| Formula | System | Functional | Remark | Result |
|---|---|---|---|---|
| amorphous oxide with a metal composition of In:Ga:Zn = 1:2:1 | Ga atom (bonded to 4 O; 2.75 Å from the defect) at interstitial H (charge -1; as H on metal; nearest metals Ga at 1.6 Å, Zn at 2.6 Å, Ga at 2.8 Å, Zn at 2.9 Å and In at 3.0 Å) | LAK on r²SCAN geometries | such values missed their lab check; a learned potential made the glass; usually not the lowest form at this charge; includes a lasting rearrangement of the glass; the sign means little, as η is near 1 | quadrupole coupling C_Q of ⁷¹Ga 19.4 MHz |
| amorphous oxide with a metal composition of In:Ga:Zn = 2:1:3 | Ga atom (bonded to 4 O; 3.87 Å from the defect) at interstitial H (charge -1; as H on metal; nearest metals Zn at 1.9 Å, In at 1.9 Å, Zn at 2.1 Å, Zn at 2.2 Å and In at 3.4 Å) | LAK on r²SCAN geometries | such values missed their lab check; a learned potential made the glass; usually not the lowest form at this charge; includes a lasting rearrangement of the glass | quadrupole coupling C_Q of ⁷¹Ga 16.3 MHz |
| Ga2O3 (amorphous) | Ga atom (with a share of the trapped electrons; neighbours O at 1.91, 1.91 and 1.92 Å; nearest metal Ga at 2.53 Å; 1.49 Å from the defect) at an O vacancy with one H 3.0 Å away (charge -1; as H on metal; the missing O was bonded to 3 Ga; the metals nearest to the vacant site are Ga at 1.5 Å, Ga at 1.8 Å, Ga at 2.3 Å, Ga at 3.2 Å and Ga at 3.5 Å) | r2SCAN meta-GGA | such values missed their lab check; a learned potential made the glass; metals trap two of the electrons | quadrupole coupling C_Q of ⁷¹Ga -24.2 MHz; field-gradient asymmetry η 0.20 |
| amorphous In-Ga oxide (In:Ga = 1:5) | Ga atom (bonded to 4 O at 1.82 to 1.86 Å), defect-free, quenched sample 5 | r2SCAN meta-GGA | such values missed their lab check; a learned potential made the glass | quadrupole coupling C_Q of ⁷¹Ga -17.6 MHz; field-gradient asymmetry η 0.42 |